Simulation summary

We ran r²SCAN on DyGePt (Pnma, no. 62) and found that its electrons per atom (filled shells, Dy 5d) is 2.1, its band centre from the Fermi level (filled shells, Dy 5d) is -2.94 eV, its electrons per atom (filled shells, Pt 5d) is 8.9, its band centre from the Fermi level (filled shells, Pt 5d) is -3.77 eV, its electrons per atom (filled shells, Ge 4s) is 1.4 and its band centre from the Fermi level (filled shells, Ge 4s) is -9.15 eV. We ran r2SCAN+rVV10 on Ca2P2S6 (C2/m, no. 12) and found that its electrons per atom (filled shells, P 3p) is 2.9, its electrons per atom (filled shells, S 3p) is 4.8 and its band centre from the valence band top (filled shells, S 3p) is -1.70 eV. We ran r2SCAN+rVV10 on ClCsPaSe2 (P21/m, no. 11) and found that its electrons per atom (filled shells, Cs 5p) is 6.0, its band centre from the valence band top (filled shells, Cs 5p) is -9.13 eV, its electrons per atom (filled shells, Pa 6d) is 2.3, its electrons per atom (filled shells, Pa 5f) is 1.8, its band centre from the valence band top (filled shells, Pa 5f) is -1.05 eV and its electrons per atom (filled shells, Se 4p) is 4.6. When Mg5AgIn2Ga2 (P4/mbm) is calculated with r²SCAN, the electrons per atom (filled shells, Ga 4s) is 1.5, the band centre from the Fermi level (filled shells, Ga 4s) is -6.25 eV, the electrons per atom (filled shells, Ga 4p) is 3.0 and the band centre from the Fermi level (filled shells, Ga 4p) is -2.70 eV. We ran r²SCAN on AsCdKO4 (R-3, no. 148) and found that its electrons per atom (filled shells, K 3p) is 6.0, its band centre from the valence band top (filled shells, K 3p) is -11.23 eV, its electrons per atom (filled shells, Cd 4d) is 9.9, its band centre from the valence band top (filled shells, Cd 4d) is -6.08 eV, its electrons per atom (filled shells, As 4s) is 0.5 and its band centre from the valence band top (filled shells, As 4s) is -7.98 eV. When GeO6PdRh (P42nm, no. 102) is calculated with r²SCAN, the electrons per atom (filled shells, Ge 4p) is 0.9, the band centre from the valence band top (filled shells, Ge 4p) is -6.07 eV, the electrons per atom (filled shells, O 2p) is 4.9 and the band centre from the valence band top (filled shells, O 2p) is -4.17 eV. When AlP2Sc6Se3 (C2/m, no. 12) is calculated with r²SCAN, the electrons per atom (filled shells, Sc 3d) is 1.9, the band centre from the Fermi level (filled shells, Sc 3d) is -2.84 eV, the electrons per atom (filled shells, Al 3p) is 2.6, the band centre from the Fermi level (filled shells, Al 3p) is -1.45 eV, the electrons per atom (filled shells, P 3p) is 4.1 and the band centre from the Fermi level (filled shells, P 3p) is -3.43 eV. We ran r²SCAN on HfCo4Ga (F-43m) and found that its electrons per atom (filled shells, Hf 5d) is 3.3, its band centre from the Fermi level (filled shells, Hf 5d) is -3.02 eV, its electrons per atom (filled shells, Co 3d) is 7.7, its band centre from the Fermi level (filled shells, Co 3d) is -2.79 eV, its electrons per atom (filled shells, Ga 4s) is 1.2 and its band centre from the Fermi level (filled shells, Ga 4s) is -7.57 eV. We ran r2SCAN+rVV10 on IrMnSe4 (P2/m, no. 10) and found that its electrons per atom (filled shells, Mn 3d) is 5.3, its band centre from the Fermi level (filled shells, Mn 3d) is -3.41 eV, its electrons per atom (filled shells, Ir 5d) is 7.6, its band centre from the Fermi level (filled shells, Ir 5d) is -2.89 eV, its electrons per atom (filled shells, Se 4p) is 4.4 and its band centre from the Fermi level (filled shells, Se 4p) is -3.41 eV. We ran r²SCAN on GeSrZn (P-6m2, no. 187) and found that its electrons per atom (filled shells, Zn 3d) is 10, its band centre from the Fermi level (filled shells, Zn 3d) is -7.41 eV, its electrons per atom (filled shells, Ge 4s) is 1.7, its band centre from the Fermi level (filled shells, Ge 4s) is -8.29 eV, its electrons per atom (filled shells, Ge 4p) is 4.2 and its band centre from the Fermi level (filled shells, Ge 4p) is -1.96 eV. When Ba2Cu4Ge3Sn (P-4m2, no. 115) is calculated with r²SCAN, the electrons per atom (filled shells, Ba 5p) is 6.0, the band centre from the Fermi level (filled shells, Ba 5p) is -13.13 eV, the electrons per atom (filled shells, Cu 3d) is 9.7, the band centre from the Fermi level (filled shells, Cu 3d) is -3.06 eV, the electrons per atom (filled shells, Sn 5s) is 1.6 and the band centre from the Fermi level (filled shells, Sn 5s) is -7.17 eV. When Ir9ScTa2 (P4/mmm, no. 123) is calculated with r²SCAN, the electrons per atom (filled shells, Sc 3d) is 2.0, the band centre from the Fermi level (filled shells, Sc 3d) is -2.64 eV, the electrons per atom (filled shells, Ta 5d) is 3.9, the band centre from the Fermi level (filled shells, Ta 5d) is -3.67 eV, the electrons per atom (filled shells, Ir 5d) is 7.9 and the band centre from the Fermi level (filled shells, Ir 5d) is -3.27 eV.